gas-phase reaction AuCl(C2Me2) → AuCl + butyne, C2Me2: 2-butyne, butyne: 2-butyne | PBE0-D3(BJ) (remark: this method missed its lab check) | BDE_298 204.9 kJ mol⁻¹ | molar reaction entropy Δ_rS_m at 298 K and 1 bar 147 J/(mol K)